Simulation summary

rhombohedral Sc4In3N7 (R-3m) / MACE-MPA-0 (machine-learned potential) / single-crystal elastic constant C44: 99.76 GPa
niccolite (nickel arsenide), (11-20) surface, 3.6 Å thick film / GGA-PBE / average nearest-neighbor distance ⟨dNN⟩: 2.336 Å / extent of the slab's atomic coordinates along the surface normal: 2.328 Å / shortest interatomic contact: 2.336 Å
monoclinic Hf5C2N3 (C2/m), O_N (site 1 of 2), substituted fraction x = 1/9 / MACE-MPA-0 (machine-learned potential) / substitutional energy: -1.50 eV
tetragonal Ca3Cu2O4Cl2 (I4/mmm), F_i^{×}, 44-atom cell, chemical potentials of the pure elements / SevenNet-0 (machine-learned potential) / energy of formation: -1.64 eV
rhombohedral InScO3 (R3c), Ce_In, substituted fraction x = 1/8 / r2SCAN+rVV10 / total spin moment ms of the cell: 0.926 μB / maximum site-projected spin moment: 0.837 μB
C54 TiGe2 (Fddd), (001) surface, 10.9 Å film / GGA-PBE / E_vac − EF: 4.26 eV
sodium iron arsenide, thin (100)-oriented layer, ~8 Å thick, indexed on the ordered crystal's axes, outermost As replaced by Ga / revPBE / net magnetization: 0.73 μ_B/atom
zincblende cadmium selenide / MACE-MPA-0 (machine-learned potential) / G_Hill: 12.49 GPa / isotropic Young's modulus in the Voigt–Reuss–Hill (VRH) scheme: 33.83 GPa / single-crystal elastic constant C11: 47.66 GPa / single-crystal elastic constant C12: 34.29 GPa / single-crystal elastic constant C44: 18.95 GPa / VRH Poisson's ratio: 0.354; vs observed: CdSe (F-43m): Young's modulus = 53 GPa (film, on GaSb (211)B substrate, nanoindentation); CdSe (P63mc): shear modulus = 15.3 GPa, Poisson's ratio = 0.37
monoclinic Sn4S7Se (Cm), 2D slab, layer count 2 / HSE06@PBE (remark: doubtful) / electron affinity χ: 5.09 eV
Ag2AlInTe4 (C2) / GGA-PBE / directionally averaged hole effective mass (harmonic mean): 0.166 m_e / energy relative to the composition-weighted average of AgInTe2 and AgAlTe2 in their I-42d forms: 0.405 meV/atom
triclinic Sb4Se3Te3 (P-1), V_Te^{×} (6-fold site), 30-atom cell, chemical potentials of the pure elements / PBE+rVV10L (remark: doubtful: it includes the strain energy of another functional's geometry) / energy of formation: 1.31 eV
Bi3SbSeTe5 (Cm), (010) surface, 4.3 Å film / GGA-PBE / surface energy γ: 0.18 J m⁻²
ScAlN2 (R-3m), (11-20) surface, 9.1 Å film / GGA-PBEsol / electron affinity χ: 2.94 eV
C15 YIr2, Pd_Ir, substituted fraction x = 1/16 / LDA (remark: doubtful: it includes the strain energy of another functional's geometry) / substitutional energy: -0.01 eV
monoclinic AlB2N3 (Cm), V_N^{×} (next to 2 B), simulation box of 30 atoms / LDA / total spin moment ms of the cell: 1 μB / maximum site-projected spin moment: 0.069 μB
orthorhombic SnGeO4 (Pnc2), V_O^{×} (next to 2 Ge and 1 Sn), 24-atom cell, chemical potentials of the pure elements / PBE+D3 (remark: doubtful: it includes the strain energy of another functional's geometry) / energy of formation: 3.65 eV
α-quartz germania (0001) surface (P3221), 7.7 Å thick film / GGA-PBE / surface energy γ: 0.82 J m⁻²
trigonal GaAlNAs (11-20) surface (P3m1), 10.6 Å thick film / PBEsol+D3(BJ) / ionization potential: 4.48 eV
Mg2CdPbF8 (I4/mmm) / r²SCAN / electron effective mass: 1.89 m_e
monoclinic gallium(III) oxide (100) surface, 11.9 Å thick film / HSE06@PBE / calculated band-gap energy: 3.95 eV; vs observed: bulk Ga2O3 (β, C2/m): optical gap = 4.7 eV (single crystal, (100) face, UV transmission)
monoclinic BiSbS3 (Cm), 2D slab, layer count 2 / PBE+D3(BJ) / electron affinity χ: 5.04 eV
pyrite-type palladium diselenide / GGA-PBEsol / density of states within about 0.4 eV of the Fermi energy: 0.552 states/eV per atom
tetragonal MoSiC2 (P-4m2), Si_Mo^{×}, 32-atom cell, chemical potentials of the pure elements / GGA-PBEsol / energy of formation: -1.67 eV
rhombohedral GST124 (R3m), 2D slab, layer count 2 / r2SCAN+rVV10 / average nearest-neighbor distance ⟨dNN⟩: 2.966 Å / thickness between the outermost atoms: 25.22 Å / average layer-to-layer distance: 14.16 Å
CsCdBr3 (P63/mmc), (10-10) surface, 13.7 Å film / TPSS / electron affinity χ: 2.58 eV
MnP-type palladium monosilicide (010) surface (Pnma), 6.9 Å thick film / PET-OMAD-S (machine-learned potential) / surface energy γ: 1.52 J m⁻²
tetragonal TiAg (110) surface (P4/nmm), 4.0 Å thick film / LDA / density of states within about 0.2 eV of the Fermi energy: 1.285 states/eV per atom
Sn2ZrPtS4Se4, V_Sn^{×} in a sheet, simulation box of 36 atoms / GGA-PBEsol / ionization potential: 5.77 eV
ScSb3SeTe5, sheet / GGA-PBE (remark: doubtful) / ionization potential: 4.77 eV
hexagonal NbWTe4 (P-6m2), V_Te^{×} (next to 3 Nb), 24-atom cell, chemical potentials of the pure elements / PET-MAD-S 1.6 (machine-learned potential) (remark: doubtful: it includes the strain energy of another functional's geometry) / energy of formation: 2.20 eV
rhombohedral Cd2Hg2ZnTe5 (11-20) surface (R3m), 4.6 Å thick film / GGA-PBE / average nearest-neighbor distance ⟨dNN⟩: 2.738 Å / extent of the slab's atomic coordinates along the surface normal: 2.930 Å / shortest interatomic contact: 2.602 Å
sodium sulphate (V) / HSE06@PBE / calculated Eg (direct): 6.787 eV